{"formula": "amorphous InGaZnO4 of low density (4.75 g/cm³)", "case": "Zn atom (neighbours O at 1.90, 1.98, 1.99 and 2.16 Å; nearest metal Ga at 2.83 Å), defect-free, quenched sample 1", "xc": "LAK ΔSCF on r2SCAN geometries", "remark": "not checked against measurements; a learned potential made the glass", "ΔEB(Zn 2p) with respect to the pristine-film Zn average [eV]": -0.19}